Computed values

## Mg₂SiTe₄ [No. 121]
DFT (PBEsol) results
E_f: -0.45 eV per atom

## IrSSn [No. 14]
DFT (r2SCAN) results
E_f: -0.53 eV per atom